First-principles data

| crystal | symmetry | system | theory | result |
|---|---|---|---|---|
| Zr2Ta3Ir | P63/mmc | - | GGA-PBEsol | lowest optical phonon at the zone centre (negative if imaginary) 84.62 cm⁻¹ |
| TaIrZn2 | F-43m | Cu substituting for Zn (next to 4 Ir and 4 Zn), 1 in 16 | r²SCAN | lattice constant a 6.176 Å; mean distance from the doped site to its 8 nearest neighbours 2.654 Å; change in volume per atom -0.276 % |